At the PBE+D3(BJ) level, berndtite (tin disulfide) (P-3m1) shows a volume of 22.6 Å³/atom.